Calculated properties

formula & case & theory & remark & surface reaction energy ΔE, each adsorbate in its own cell [eV] \\
\hline
H loss from BHN(C(CH3)(NCH3))(CH3)* to give BN(C(CH3)(NCH3))(CH3)* + H* on the Ru(10-15) facet & - & RPBE//rev-vdW-DF2 & not checked against measurements; a bond is so stretched that an adsorbate may be little more than its pieces & -0.54 \\
HI* + Br* → HBr* + I* over Mo(110) at an Br precoverage of 6.2 per nm² & simulation cell of 1.12 nm² in the surface plane & optB88-vdW//rev-vdW-DF2 & not checked against measurements & -0.01 \\